{"formula": "methylated amorphous SiO2 (a model of SiOCH), with 2.8 Si-CH3 and 1.4 OH per nm², carrying the product of C-H* + RuO4 → C-(RuO4·H)*", "case": "reaction RuO2(OH)(μ-O)* + H2 → (RuO2(OH)(μ-O)·H2)* (with its H-H bond parted), 1.45 nm² cell, gas at 10 Pa", "xc": "transition-state theory on rev-vdW-DF2//r2SCAN+rVV10", "remark": "not checked against measurements; a higher saddle may lie on the way; a spin crossing wasn't calculated; one patch of a glass that a learned potential made; the path was followed in a higher electronic state; the slab may have a lower form; with estimated vibrations", "log10 of the rate constant of the reaction from the adsorbed state in s⁻¹ (250 °C)": -1.7}
{"formula": "monoclinic HfO2", "case": "defect pair of a missing oxygen atom and substitutional niobium on the hafnium site, on the O site with 3 Hf neighbours at a mean 2.08 Å, net spin 1 μB at charge +2 and 0 μB at charge +1", "xc": "r2SCAN", "remark": "such values missed their lab check", "emission width at 0 K (electron capture at charge +2) [eV]": 0.45}
{"formula": "amorphous Al2O3 with 7.2×10¹⁴ OH/cm²", "case": "reaction O-H* + Hf(NMe2)4 → O-Hf(NMe2)3* + HNMe2 (Hf(NMe2)4 = tetrakis(dimethylamido)hafnium) at a full inhibitor layer of acetic acid (bound by AcOH + OH* → C2H3O2* + H2O; 5.4 per nm²), less one molecule per cell,, 1.11 nm² cell, gas at 10 Pa", "xc": "transition-state theory on HSE06-D3(BJ)//r2SCAN+rVV10", "remark": "not checked against measurements; from a constrained structure, not a true saddle; one patch of a glass that a learned potential made; the reference layer relaxed to a lower form; the slab has a lower form; with estimated vibrations", "log10 of the rate constant of the reaction from the adsorbed state in s⁻¹ (250 °C)": -9.1}
{"formula": "gas-phase dissociative ionization e⁻ + HfCpCl → HfCl⁺ + Cp + 2 e⁻", "xc": "PBE0-D3(BJ)//ωB97X-D3(BJ)", "remark": "not checked against measurements; a ground state's spin is unsure", "thermochemical threshold energy at 0 K [eV]": 11.62}
{"formula": "single gas-phase pair of neutral H and Xe atoms", "case": "lowest electronic state found, relative to the separate atoms", "xc": "scalar-relativistic PBE0", "remark": "not checked against measurements", "interaction energy (0.6 Å apart) [eV]": 85.99, "interaction energy (0.7 Å apart) [eV]": 54.80, "interaction energy (0.8 Å apart) [eV]": 35.38, "interaction energy (0.9 Å apart) [eV]": 23.12, "interaction energy (1 Å apart) [eV]": 15.43, "interaction energy (1.1 Å apart) [eV]": 10.55}
{"formula": "gaseous Ga(O)Me", "case": "name: methyloxogallium", "xc": "binary-encounter-Bethe (BEB) theory on Hartree-Fock orbitals with an ωB97M-V threshold", "remark": "not checked against measurements", "total electron-impact ionization cross section at 10 eV [Å²]": 0.115, "total electron-impact ionization cross section at 12 eV [Å²]": 0.565, "total electron-impact ionization cross section at 15 eV [Å²]": 1.37, "total electron-impact ionization cross section at 20 eV [Å²]": 2.95, "total electron-impact ionization cross section at 30 eV [Å²]": 5.18, "total electron-impact ionization cross section at 50 eV [Å²]": 7.17}
{"formula": "F on O's site in amorphous In-Zn oxide (In:Zn = 1:2)", "case": "at an O site originally bonded to Zn at 1.95 Å, Zn at 2.03 Å, In at 2.12 Å, In at 2.51 Å", "xc": "r2SCAN", "remark": "a learned potential made the glass; not checked against measurements; one site in one model; in a larger cell the conduction band may take its electrons", "transition level below conduction band (+1/-1) [eV]": -1.15}
{"formula": "InGaZnO4 in a low-density amorphous state at 5.53 g/cm³", "case": "O atom (bonded to 1 In, 1 Ga and 2 Zn; to 2 In, 1 Ga and 1 Zn without the defect; 2.78 Å from the defect) at an O vacancy (charge +2; the missing O was bonded to 2 In and 2 Zn; nearest metals In at 2.0 Å, Zn at 2.5 Å, In at 2.6 Å, Zn at 3.1 Å and Zn at 3.3 Å)", "xc": "r2SCAN", "remark": "not checked against measurements; a learned potential made the glass; includes a lasting rearrangement of the glass; without the cell's charged background, about 0.2 eV higher per unit of positive charge; with the core hole its sign may differ", "initial-state O 1s binding-energy shift (relative to its element's mean in the defect-free film) [eV]": 0.50, "initial-state O 1s binding-energy shift (relative to the same atom without the defect) [eV]": 0.10}
{"formula": "diamond cubic Si", "case": "silicon-vacancy-assisted migration of silicon-site nitrogen, path: the lowest for long-range travel, charge -1", "xc": "r2SCAN", "migration barrier [eV]": 2.82}
{"formula": "reaction MoCp(CO)2(NO)* + O* → Mo(cyclo[CCHCHCHCH])(CO)2(NO)* + OH* on Mo(321)", "xc": "optB88-vdW//rev-vdW-DF2", "remark": "this method puts whole depositions too far uphill", "reaction energy (each species adsorbed separately) [eV]": 0.39}
{"formula": "Cu(111) (clean surface)", "case": "HfCl4 adsorbed on a full inhibitor layer of butylphosphonic acid (bound by BuPO3H2 → PC4H10O3* + ½ H2; 5.4 per nm²), 1.48 nm² cell", "xc": "rev-vdW-DF2//r2SCAN+rVV10", "remark": "not checked against measurements", "molecular adsorption energy (negative if bound) [eV]": -0.27}
{"formula": "In2O3 (Ia-3) with Si on 3.12% of the In sites (9.5×10²⁰ cm⁻³)", "case": "periodic array of neutral dopants, site beside 6 O, at the undoped r2SCAN lattice, site symmetry -3, no spin-orbit coupling", "xc": "r2SCAN", "remark": "the same calculation in HSE06 missed its lab check; another form is close in energy, and other methods may prefer it", "calculated change in the band gap on doping (between the host-like band edges) [eV]": -0.094}
{"formula": "F⁻-mediated splitting of In(OH)F(H2O)-NHIn(OH)2(H2O) (InN model cluster) at its In–N bond under aqueous conditions", "case": "3 further explicit waters, etchant at 1 mol/L, a path on which the metal first binds the new group", "xc": "ωB97M-V/SMD//B3LYP-D4", "remark": "this method missed its lab check; the change with temperature is unreliable; the metal has fewer neighbors than in many solids, so may react far more easily than its film; the metal may hold too few waters; ωB97M-V's barriers on metals are below measured ones; forms with a further bridge, which can be much lower, were left out", "Gibbs energy barrier at 80 °C (largest rise from the reactants or any minimum reached first) [kJ/mol]": 65.6, "log10 of the Eyring rate per bond in s⁻¹ (80 °C, 1 mol/L of etchant)": 3.2}
{"formula": "bixbyite In2O3", "case": "defect pair of substitutional nitrogen on the oxygen site and substitutional nitrogen on the oxygen site, charge +1, spin 1/2, about C2 symmetry, nucleus: In with 5 O at 2.11 to 2.24 Å and 1 N at 2.30 Å, 2.3 Å from the atom with the most spin, mean of 2 alike", "xc": "PBEsol on HSE06 geometries", "quadrupole coupling eQVzz/h of ¹¹⁵In [MHz]": -110, "net spin on the atom (in its Voronoi cell) [electrons]": 0.004}
{"formula": "Pd2Al3", "sg": "P-3m1", "case": "0.2 at.% excess Al", "xc": "RPBE + transition-state theory with r2SCAN vibrations", "remark": "the same calculation in r2SCAN missed its lab check on diffusion in compounds; a lower path may exist", "Arrhenius activation energy at 300 °C of the net-transport (not tracer) diffusivity of Pd (in the basal plane) [eV]": 2.64, "log10 of the net-transport (not tracer) diffusivity of Pd in cm²/s at 100 °C (in the basal plane)": -32.7, "log10 of the net-transport (not tracer) diffusivity of Pd in cm²/s at 300 °C (in the basal plane)": -21.5, "log10 of the net-transport (not tracer) diffusivity of Pd in cm²/s at 400 °C (in the basal plane)": -18.0}
{"formula": "single gas-phase pair of neutral Cl and Ti atoms", "case": "lowest electronic state found, relative to the separate atoms", "xc": "scalar-relativistic r2SCAN", "remark": "not checked against measurements", "interaction energy (0.5 Å apart) [eV]": 821.4, "interaction energy (0.6 Å apart) [eV]": 492.6, "interaction energy (0.7 Å apart) [eV]": 310.8}
{"formula": "Ru(acac)3/Ru(10-11)", "case": "acac: acetylacetonate", "xc": "rev-vdW-DF2", "remark": "this method missed its lab check on binding energies; close to its periodic image, so may depend on the cell's size", "harmonic free energy of adsorption at 10 Pa (200 °C) [eV]": -3.74, "harmonic free energy of adsorption at 10 Pa (300 °C) [eV]": -3.32, "harmonic free energy of adsorption at 10 Pa (400 °C) [eV]": -2.91}
{"formula": "amorphous WO3 with 4.1 OH per nm² (a model of tungsten's native oxide) versus amorphous HfO2 with 6.7 OH per nm²", "case": "initial uptake of MoO2Cl2 after the inhibitor butanethiol (100 Pa; a layer with a one-molecule gap in each cell wherever it stays), precursor at 10 Pa", "xc": "transition-state theory on ωB97M-V//r2SCAN+rVV10 (no better than guessing on published processes)", "remark": "r2SCAN+rVV10 missed its lab check on sticking probabilities; first steps on ideal surfaces, not a film's selectivity; one patch of a glass that a learned potential made; the limits are for a further step that takes 1 s or no time; this approach missed its lab check on selectivity; uptake on oxidised W is rough", "lower limit of log10 of the uptake rate on oxidised W over that on HfO2 (250 °C)": -3.0, "upper limit of log10 of the uptake rate on oxidised W over that on HfO2 (250 °C)": -1.9}
{"formula": "bulk solid HfF4", "sg": "C2/c", "case": "etch reaction HfF4(s) + 3 HCl(g) → HfFCl3(g) + 3 HF(g)", "xc": "rev-vdW-DF2//r2SCAN+rVV10", "remark": "only r2SCAN+rVV10 has a lab check's verdict", "overall reaction energy per atom removed [eV]": 2.61}
{"formula": "zinc-blende SZn", "case": "missing zinc atom, in its lowest form at each charge", "xc": "r2SCAN", "remark": "not checked against measurements", "lowest principal value of the elastic dipole (positive if it expands the crystal) (charge 0) [eV]": -4.4, "middle principal value of the elastic dipole (positive if it expands the crystal) (charge 0) [eV]": 1.6, "highest principal value of the elastic dipole (positive if it expands the crystal) (charge 0) [eV]": 3.6}
{"formula": "the reaction RhH* → Rh* + H* on Si-terminated MnP-type RhSi(011) (axes b < a < c)", "xc": "harmonic transition-state theory on r2SCAN+rVV10//rev-vdW-DF2", "remark": "the same calculation in rev-vdW-DF2 missed its lab check on barriers", "log10 of the forward rate constant in s⁻¹ (200 °C)": 5.4, "log10 of the forward rate constant in s⁻¹ (300 °C)": 6.7, "log10 of the forward rate constant in s⁻¹ (400 °C)": 7.7, "log10 of the backward rate constant in s⁻¹ (300 °C, per site at unit coverages)": 8.7}
{"formula": "LiNbO3-type LiO3Ta", "case": "substitutional titanium on the lithium site", "xc": "DD-RSH-CAM", "remark": "this method missed its lab check on levels", "zero phonon line (hole capture at charge +2) [eV]": 4.23, "relaxation energy (hole capture at charge +2) [eV]": 1.35, "mean phonon energy (hole capture at charge +2) [meV]": 77, "lower bound on the Huang Rhys factor (hole capture at charge +2)": 17.7, "classical barrier to nonradiative capture (hole capture at charge +2) [eV]": 1.52, "emission peak if radiative (hole capture at charge +2) [eV]": 2.87}
{"formula": "Ag occupying Al sites at a symmetric tilt boundary in CsCl-type RuAl (Σ = 5, boundary plane (310), tilt axis [001])", "case": "3.55 solute atoms per nm²", "xc": "r2SCAN + Landauer transport", "remark": "this method missed its lab check on pure metals' clean boundaries; the functionals differ widely on the added resistance; may not be converged", "specific resistance added to the clean boundary's [fΩ m²]": 0.19, "specific resistance [fΩ m²]": 2.59, "mean electron reflection probability [%]": 77.2, "Landauer conductance per area [×10¹⁵ S/m²]": 0.2984}
{"formula": "reaction RhCp(CO)2* → Rh(CO)2* + (Cp)* on Rh(111) precovered with 3.8 NH per nm²", "case": "1.57 nm² cell", "xc": "RPBE//rev-vdW-DF2", "remark": "DFT didn't follow the whole path; the clean surface's value is doubtful; it binds differently on the clean surface", "energy of the transition state less that on the clean surface, both relative to the gas [eV]": 0.82}
{"formula": "gaseous Al(OH2)⁺", "case": "singlet, cation of: aquaaluminium", "xc": "ωB97X-D3(BJ)", "Hirshfeld charge on the Al atom [e]": 0.67, "Hirshfeld charge on the aqua ligand [e]": 0.33}
{"formula": "F2 adsorbed on bare NiAl(110)", "case": "coverage 1.08 per nm², reacted: split into 2 × F (on Al), 1 F-F bond opened", "xc": "vdW-DF2", "remark": "the same calculation in r2SCAN+rVV10 missed its lab check", "reactive adsorption energy from the gas (negative if exothermic) [eV]": -7.70}
{"formula": "tetragonal H4HfV2", "sg": "I41/a", "case": "r2SCAN structure", "xc": "r2SCAN", "product ρλ of resistivity and mean free path (constant mean free path, along a) [×10⁻¹⁶ Ω m²]": 12.8, "product ρλ of resistivity and mean free path (constant mean free path, along c) [×10⁻¹⁶ Ω m²]": 17.8, "product ρλ of resistivity and mean free path (constant mean free path, from the conductivity's mean over directions) [×10⁻¹⁶ Ω m²]": 14.1}
{"formula": "third intermediate in the aqueous cleavage of the Si-N bond of Si(OH)3-NH2 (a cluster model of silicon nitride) by OH⁻", "case": "1 further explicit water, etchant at 1 mol/L, associative path; at this point: adduct", "xc": "ωB97M-V/SMD//B3LYP-D4", "Si-N Wiberg bond order (bond to the leaving group)": 0.33, "intrinsic atomic orbital charge on the central Si [e]": 1.81, "intrinsic atomic orbital charge on the leaving N [e]": -0.77}
{"formula": "H-Ge(110) surface with each top Ge atom singly terminated", "case": "etch step (*Ge)(*GeH)2GeF + HF(g) + HF(g) → (*Ge)(*GeH)GeF2 + *GeH2 + HF(g) (HF breaking the Ge-Ge chain bond, with a second HF as the proton's relay), 1.36 nm² cell", "xc": "HSE06-D3(BJ)//r2SCAN+rVV10", "remark": "not checked against measurements", "co-adsorption energy of both molecules before reaction (negative if bound) [eV]": -0.81, "reaction energy (from the separated reactants to the separated products) [eV]": 0.58, "reaction energy (from the separated reactants to the adsorbed products, before desorption) [eV]": 0.21, "desorption energy of the gaseous product [eV]": 0.37}
{"formula": "the aqueous cleavage of the Si-Ge bond of Si(GeH3)(OH)2-GeH3 (a cluster model of SiGe) by HF2⁻", "case": "no further explicit waters, etchant at 1 mol/L, associative path", "xc": "r2SCAN-D4/SMD//B3LYP-D4", "remark": "this method missed its lab check; with so few waters the separated reactants lie too high, so the etchant seems too reactive", "Gibbs energy of the reactant complex relative to the separated reactants (25 °C) [kJ/mol]": -11.4, "Gibbs energy of the first transition state relative to the separated reactants (Si-F forms, 25 °C) [kJ/mol]": 31.7, "Gibbs energy of the first intermediate relative to the separated reactants (adduct, 25 °C) [kJ/mol]": 9.9, "Gibbs energy of the second transition state relative to the separated reactants (Si-Ge breaks, 25 °C) [kJ/mol]": 15.8, "Gibbs energy of the second intermediate relative to the separated reactants (with the bond broken and a new group on the center, 25 °C) [kJ/mol]": -0.1, "Gibbs energy of the third transition state relative to the separated reactants (2 H transfers, 25 °C) [kJ/mol]": -7.3}
{"formula": "cubic Ta", "sg": "Im-3m", "case": "freestanding 1.15-nm-thick (111)-oriented thin film, 12 atomic layers, 300 K, current along [10-1]", "xc": "r2SCAN", "remark": "not checked against measurements; magnetic here, unlike the bulk, perhaps spuriously; functionals differ widely on its moments", "ballistic conductance per width (Fermi level shifted by -0.2 eV) [G₀/nm]": 9.52, "ballistic conductance per width (Fermi level shifted by -0.1 eV) [G₀/nm]": 7.74, "ballistic conductance per width (Fermi level shifted by +0.1 eV) [G₀/nm]": 5.50, "ballistic conductance per width (Fermi level shifted by +0.2 eV) [G₀/nm]": 6.35}
{"formula": "aqueous-phase hydrolysis of the Si-Sn linkage by water in the SiF3-SnH3 cluster representing SiGeSn", "case": "3 further explicit waters, in pure water, associative path", "xc": "PBE0-D3(BJ)/SMD//B3LYP-D4", "remark": "this method missed its lab check", "Gibbs energy of the fourth transition state relative to the separated reactants (H transfer, 25 °C) [kJ/mol]": 29.9, "Gibbs energy of the product complex relative to the separated reactants (25 °C) [kJ/mol]": -55.5}